Calculated properties

## CaCSe3 [R-3c]
r2SCAN+rVV10 results
computed direct gap Eg,dir: 1.329 eV

## cubic Br₄KLi₃ [Pm-3m]
DFT (PBE) results
electron band mass: 0.38 mₑ

## tetragonal AlAs₂Ga [P-4m2]
DFT (PBEsol) results
remark: without LO-TO splitting
top zone-centre optical mode: 383 cm^-1

## Mo, +1% uniaxial strain along [111]
DFT (PBEsol) results
a-axis length: 3.133 Å
D_calc: 10.37 g/cm³
average nearest-neighbor distance: 2.705 Å
shortest Mo–X distance (X in the first shell): 2.705 Å
longest Mo–neighbour distance in the first coordination sphere: 2.737 Å
mean lateral strain ε_lat: -0.324 %
experimental value: unstrained Mo (Im-3m): density = 10220 kg/m³ (>99% pure); unstrained Mo (bcc, Im-3m): a = 3.142 Å (X-ray diffraction)

## tetragonal Al₅NbTaTi [P4/mmm]
rSCAN results
computed electronic band gap: 0.0 eV

## cubic AlP, +1% uniaxial strain along [111]
GW (G0W0 from PBE) results
computed direct gap Eg,dir: 4.029 eV
experimental value: unstrained AlP (zincblende, F-43m): smallest direct gap = 3.62 eV (300 K, excitonic gap, photoluminescence)

## trigonal C₃Ta₂Ti [P-3m1]
DFT (r2SCAN) results
mean atomic volume: 11 Å3/atom

## LiTiTe2 [P-3m1]
DFT (PBEsol) results
net magnetization: 0.1 μ_B/atom